Calculated properties

LDA predicts that the V_{Sb}^{×} defect in Y5Au2Sb (space group I4/mcm, tetragonal) (periodic cell with 32 atoms) has a density of states within about 0.4 eV of the Fermi level of 0.993 states/eV per atom. r2SCAN gives ScNi6Si6 (space group P6/mmm, hexagonal) a density of states within about 0.4 eV of the Fermi level of 0.468 states/eV per atom. r2SCAN+D3(BJ) predicts that Ga3InSe2S2 (space group Cm, monoclinic) has a mean electron effective mass of 0.16 m_e. PBEsol predicts that YbFe2Ge2(100) (space group I4/mmm, tetragonal) (thickness t = 5.8 Å) (remark: doubtful) has a density of states within about 0.2 eV of the Fermi level of 1.513 states/eV per atom. SOGGA gives Sc4Ga2O (space group I4/mmm, tetragonal) (remark: doubtful: it includes the strain energy of another functional's geometry) a formation energy of -1.26 eV/atom. HSE06 predicts that Si substituting for Ti (site 1 of 2) in gamma-Ti3O5 (space group C2/c) (1 in 12) (remark: doubtful: the cell isn't fully relaxed) has a density of states within about 0.4 eV of the Fermi level of 0.031 states/eV per atom. r2SCAN predicts that PbTe2 (space group I4/mcm, tetragonal) has a lattice constant a of 7.051 Å, a lattice constant c of 8.160 Å, a density of 7.570 g/cm³, a mean distance to the nearest neighbour of 2.990 Å and a shortest distance between two atoms of 2.783 Å. WC predicts that CaScBi2(11-20) (space group R-3m, rhombohedral) (thickness t = 12.7 Å) has a density of states within about 0.2 eV of the Fermi level of 0.541 states/eV per atom. r2SCAN gives the Ge_{Al} defect (site 2 of 3) in Ru7CuAl6 (space group P4/mmm, tetragonal) (doped with 8.33% germanium) a lattice constant a of 2.977 Å, a lattice constant c of 20.82 Å, a mean distance from the doped site to its 8 nearest neighbours of 2.565 Å and a change in volume per atom of -0.019 %. LDA gives ordered ZrTe2.5S0.5 (space group Pm, monoclinic) a formation energy of -0.84 eV/atom. r2SCAN predicts that Ti2SnN (space group P63/mmc, hexagonal) has a theoretical band gap of 0.00 eV. HSE06 predicts that Si substituting for Ti (11-fold site) in Ti (space group P6/mmm) (1 in 36) has a density of states within about 0.4 eV of the Fermi level of 0.624 states/eV per atom. r2SCAN+SOC gives the (100) surface of Rh2Pt (space group Pnma) (5.4 Å film) a density of states within about 0.2 eV of the Fermi level of 2.084 states/eV per atom. PBEsol gives the V_{Ba}^{×} defect (9-fold site) in Ba5Al5P (space group P-6m2, hexagonal) (44-atom supercell, elemental reference states) a formation energy of 0.87 eV. r2SCAN+D3(BJ) gives NbPtS2TeSe (space group P1, triclinic) a theoretical band gap of 0.00 eV. PBEsol gives La2Pd6B(0001) (space group R-3m, rhombohedral) (thickness t = 5.1 Å) a work function of 3.71 eV. PBEsol predicts that Ni3Sb2As2 (space group P21/c) (remark: without LO-TO splitting) has a highest zone-center phonon frequency of 264 cm-1. SCAN+rVV10 predicts that Y2ScAg3S6 (space group P31m, trigonal) (remark: doubtful) has a mean electron effective mass of 1.06 m_e. PBEsol predicts that Rb2YScS4(11-20) (space group P-3m1, trigonal) (thickness t = 3.9 Å) has an ionization energy of 5.22 eV. PBEsol predicts that Hf2TiZrO8 (space group I-4, tetragonal) has a theoretical band gap of 3.39 eV. HSE06 predicts that W3Si4(100) (space group I4/mmm, tetragonal) (thickness t = 4.8 Å) has a density of states within about 0.2 eV of the Fermi level of 0.474 states/eV per atom. r2SCAN+rVV10 gives RhMn2NiSe8 (space group C2/m, monoclinic) (remark: not the ground state) a theoretical band gap of 0.00 eV. PET-OMAD-S (machine-learned potential) predicts that Pd2In(100) (space group Pnma, orthorhombic) (thickness t = 8.4 Å) has a surface energy of 1.35 J/m2. TPSS gives BaAsP2 (space group P-1, triclinic) a hole mass (harmonic mean over directions) of 0.553 m_e. SevenNet-l3i5 (machine-learned potential) gives the V_{Si}^{×} defect in BaMgSi (space group Pnma, orthorhombic) (24-atom supercell, elemental reference states) a formation energy of 1.08 eV. PBEsol predicts that Co3SiGe2 (space group P-3m1, trigonal) has a volume of 11.5 Å³/atom. vdW-DF3-opt2 predicts that Rh substituting for Ti in rock-salt TiN (space group Fm-3m) (1 in 16) (remark: doubtful: it includes the strain energy of another functional's geometry) has a substitution energy of 5.94 eV. WC predicts that Ni3Sn-type La3Al(0001) (thickness t = 10.7 Å) (remark: doubtful: it includes the strain energy of another functional's geometry) has a surface energy of 1.01 J/m2. rVV10 predicts that Hf2SnS5Se (space group Cm, monoclinic) has a mean electron effective mass of 0.52 m_e. HSE06 gives the (100) surface of In5AsSb4 (space group I-4) (20.3 Å film) a theoretical smallest direct gap of 0.912 eV. HSE06 predicts that YMnRuC2 (space group I-4m2, tetragonal) has a density of states within about 0.4 eV of the Fermi level of 0.383 states/eV per atom, a spin polarisation near the Fermi level of -30.05 % and a largest spin moment on one atom of 2.385 μB. GW (G₀W₀@r2SCAN) predicts that NaRhS2 (space group P-3m1) has a theoretical band gap of 1.75 eV.